We ran r2SCAN+rVV10 on orthorhombic BiGaMn$_2$Te$_4$Zn$_2$ [Imm2, orthorhombic] and found that its magnetic moment is 0.00 μB/atom.

When hexagonal CoN$_2$W [P6$_3$/mmc, hexagonal] is calculated with DFT-r2SCAN, the largest local moment is 2.27 μ_B, the saturation magnetization is 0.00 T, the spin polarization ratio at the Fermi energy (absolute value) is 0.00 % and the energy of the lowest non-ferromagnetic order relative to the ferromagnetic state is -71.1 meV per magnetic atom.

When cubic antiperovskite Ba$_3$OSn is calculated with r2SCAN+rVV10, the magnetic moment is 0.00 μB/atom.

When tetragonal triuranium silicide [P4$_2$/mmc, tetragonal] is calculated with DFT-r2SCAN, the formation enthalpy is 0.01 eV atom⁻¹. Experimentally, U3Si (I4/mcm) has a formation enthalpy of -22 kcal/mol (298 K).

We ran DFT-r2SCAN on orthorhombic Ge$_2$IrO$_6$ [Pbcn, orthorhombic] and found that its average volume per atom is 9.7 Å³/atom.

When the (100) surface of FeSi-type manganese monosilicide is calculated with DFT-r2SCAN, the work function φ is 4.38 eV.

When hexagonal Ba$_2$NiRuTe$_6$ [P-6m2, hexagonal] is calculated with DFT-r2SCAN, the computed electronic band gap is 0.00 eV.

When tetragonal Ca$_2$Nd$_2$OSn$_2$ [I4/mmm, tetragonal] is calculated with DFT-PBEsol (remark: 4f levels left out), the computed electronic band gap is 0.00 eV.

We ran DFT-r2SCAN on CuNiO3 [P21/m] and found that its largest local moment is 0.55 μ_B, its saturation magnetization is 0.00 T and its energy of the lowest non-ferromagnetic order relative to the ferromagnetic state is -17 meV per magnetic atom.

When orthorhombic CoScSe [Pnma, orthorhombic] is calculated with r2SCAN+rVV10, the average volume per atom is 14.5 Å³/atom.

We ran derived from the RPA on the volume (on r2SCAN's orbitals) on hexagonal Ir$_2$U [P6$_3$/mmc, hexagonal] and found that its RPA mass density is 20.10 g cm⁻³. Measurements on Ir2U (MgCu2 type (C15), Fd-3m) find a density of 19.62 g/cm³ (293 K, X-ray powder diffraction).

We ran DFT-r2SCAN on rhombohedral Cu$_3$S$_4$Sc$_5$ [R-3m, rhombohedral] and found that its modulus of elasticity in shear is 47 GPa and its Young's modulus is 122 GPa.

We ran r2SCAN+rVV10 on 2H-niobium ditelluride (remark: the magnetic order is undecided) and found that its largest local moment is 0.59 μ_B, its saturation magnetization is 0.00 T, its spin polarization ratio at the Fermi energy (absolute value) is 0.00 % and its energy of the lowest non-ferromagnetic order relative to the ferromagnetic state is -0.8 meV per magnetic atom.

When orthorhombic lanthanum chromite [Imma, orthorhombic] is calculated with r2SCAN+U, the altermagnetic (AM) stabilisation energy ΔE = min(E$_{non}$-AM) − min(E$_{AM}$) is 15.8 meV per magnetic atom.

We ran classical Monte Carlo in a field (on HSE06's couplings and r2SCAN+U's moments) on rhombohedral FeMnO$_6$SrY [R3, rhombohedral] and found that its maximum volumetric magnetic entropy change for a field change of 5 T is 35 mJ/(cm³ K) and its peak magnitude of ΔS$_M$ for μ₀ΔH = 5 T is 6.1 J/(kg K).

When orthorhombic CoCr$_2$Sc [Imma, orthorhombic] is calculated with DFT-r2SCAN, the average volume per atom is 14.3 Å³/atom.

When kyanite (Al$_2$O$_5$Si) is calculated with diffusion Monte Carlo on cohesion (with LDA's fixed nodes, against r2SCAN), the ΔE$_{coh}$ (DMC − DFT) is -0.01 eV atom⁻¹.

When hexagonal Al$_5$C$_5$V$_2$ [P6$_3$/mmc, hexagonal] is calculated with DFT-r2SCAN, the largest local moment is 1.72 μ_B, the saturation magnetization is 0.00 T, the spin polarization ratio at the Fermi energy (absolute value) is 0.00 % and the energy of the lowest non-ferromagnetic order relative to the ferromagnetic state is -180 meV per magnetic atom.

We ran DFT-r2SCAN on SrTiInSi2 [P4/nmm] (remark: the magnetic order is undecided) and found that its magnetic moment is 0.00 μB/atom.

When rhombohedral HgMgO$_2$ [R-3m, rhombohedral] is calculated with DFT-r2SCAN, the magnetic moment is 0.00 μB/atom.

We ran DFT-r2SCAN on the (001) surface of BaAg2Te2O8 [C2] (remark: perhaps lowered by a distortion) and found that its surface formation energy is 0.53 J m⁻².

When Ba1 Ni1 O4 Y1 [P2$_{1}$/m] is calculated with r2SCAN+U, the formation enthalpy is -2.64 eV atom⁻¹.

We ran DFT-PBEsol on Cr3S4-type tricobalt tetraselenide and found that its density is 7.64 g cm⁻³, its energy relative to competing phases is 23 meV atom⁻¹ and its density of states at the Fermi level is 0.77 per eV per atom. Measurements on Co3Se4 (bornhardtite, Fd-3m) find a density of 6.166 g/cm³ (calculated from X-ray cell).

When SrTiCu [P4/nmm] is calculated with DFT-r2SCAN, the formation enthalpy is 0.15 eV atom⁻¹.